Simulation summary

TiCl2* dissociation into TiCl* and Cl* on the Si-terminated C49-TiSi2(021) surface (a < c < b) by rev-vdW-DF2 -> Ti–Cl distance in the transition state, breaking bond 3.16 Å, TS imaginary mode frequency with a frozen slab (absolute value) 55 cm^-1, q_Bader(ads) at the TS 0.01 e, ZPE correction to the forward barrier -0.01 eV
the reaction Ti(NH3)Cl* → Ti(NH3)* + Cl* on N/Ti-terminated TiN(100) by rev-vdW-DF2 -> Ti–Cl distance in the transition state, breaking bond 4.22 Å, TS imaginary mode frequency with a frozen slab (absolute value) 18 cm^-1, q_Bader(ads) at the TS 0.11 e, ZPE correction to the forward barrier -0.01 eV
formation of Ti(N(CH3)2)2Cl* and Al(C2H5)2Cl* from Ti(N(CH3)2)2Cl2* and Al(C2H5)2* on the Al termination of γ-TiAl(110) by rev-vdW-DF2 (remark: a reactant or product has no intact minimum) -> Ti–Cl distance in the transition state, breaking bond 3.45 Å, Cl–Al distance in the transition state, forming bond 3.89 Å, TS imaginary mode frequency with a frozen slab (absolute value) 78 cm^-1, q_Bader(ads) at the TS -2.47 e